2H-tungsten diselenide (#194), P$_{\mathrm{i}}$; DD-RSH-CAM; distance from the P atom to its nearest neighbour, Se (charge 0): 2.08 Å; distance from the P atom to its nearest neighbour, Se (charge -1): 2.05 Å
As$_{2}$Se$_{3}$ (arsenic triselenide) (#12), P$_{\mathrm{i}}$; HSE06 hybrid DFT (remark: this charge state isn't settled); distance from the P atom to its nearest neighbour, Se (charge +5): 2.16 Å; distance from the P atom to its nearest neighbour, Se (charge +3): 2.25 Å; distance from the P atom to its nearest neighbour, Se (charge -1): 2.18 Å